## Cs₂CuCdBr₆ (I4/mmm)
r2SCAN+rVV10 shifted to the HSE06 gap results
computed onset above band gap: 0.20 eV
onset of direct absorption at 10 per μm: 1.89 eV
efficiency of an ideal solar cell 0.5 μm thick by direct absorption: 21.2 %

## Ag₄GeTe₃ (Cc)
r2SCAN+rVV10 results
bulk modulus: 40 GPa

## V2Pd9Ag (P4/mmm)
r²SCAN results
nearest neighbours (V–Pd): 2.65 Å
nearest neighbours (Pd–Pd): 2.72 Å
nearest neighbours (Pd–Ag): 2.75 Å

## Ti₅CuSb₂ (I4/mcm)
r²SCAN results
quadrupole coupling size (Sb): 158 MHz
highest NQR line (Sb): 43.0 MHz

## NaTl-type LiCd
r²SCAN results
absorption of a small sphere in water (400 to 700 nm): 38 μm²/μm³
absorption of a small sphere in water (700 to 1350 nm): 1.3 μm²/μm³

## La₄Sb₂O (I4/mmm)
r2SCAN+rVV10 results
mean Bader basin volume (La): 25.3 Å³
mean Bader basin volume (Sb): 43.5 Å³
mean Bader basin volume (O): 13.0 Å³

## DyRuAsO (P4/nmm)
r²SCAN results
electrons per atom (filled shells, As 4p): 3.5
band centre from the Fermi level (filled shells, As 4p): -4.06 eV
electrons per atom (filled shells, O 2p): 4.9
band centre from the Fermi level (filled shells, O 2p): -4.55 eV

## Nb₆P₂N (C2/m)
r²SCAN results
bulk modulus: 220 GPa